formula, symmetry, system, functional, remark, result
Ni6PtFe, Pmm2, -, PET-OMat-S (machine-learned potential), -, mean atomic volume 11.6 Å^3/atom
Ag9Ni, P-6m2, -, PBEsol, -, formation energy 0.08 eV atom⁻¹
LiSbSe2, Cmme, -, PET-OMat-S (machine-learned potential), -, bulk modulus B_0 47 GPa
AgGdS2, R3m, -, PBE, -, maximum local spin moment 6.778 Bohr magnetons
PbZrSn2O6, Fm-3m, -, PBEsol, -, mass density 7.294 g cm⁻³; mean distance to the closest neighbouring atom 2.232 Å; unit cell dimension a 8.317 Å; mean distance d_avg of the 12 nearest atoms from the Sn site 2.941 Å
Hf6C5, C2/m, +0.8% equibiaxial strain in (001), PET-MAD-S 1.6 (machine-learned potential), -, mean atomic volume 13.8 Å^3/atom
Mn2SrO3, Cmmm, -, CHGNet 0.3.0 (machine-learned potential), -, min. optical phonon freq. at Γ (imag. as negative) -87.79 1/cm
Ge3N4, I-43d, -1.5% equibiaxial strain in (111), PBE, -, CBM effective mass 0.23 m0
Al5P2As3, R3m, -0.5% equibiaxial strain in (0001), r2SCAN, -, CBM effective mass 0.32 m0
ZnHg2Te3, C2, "ε_[100] = +1%, uniaxial", PBEsol, doubtful, hole eff. mass (directional harmonic avg.) 0.485 m0
ZrWS4, P-6m2, -, PBE+rVV10L, -, formation energy -1.07 eV atom⁻¹
MoNb3S7Se, P3m1, +1% equibiaxial strain in (0001), PBE+D3(BJ), -, out-of-plane strain ε_⊥ for the (0001) orientation -0.354 %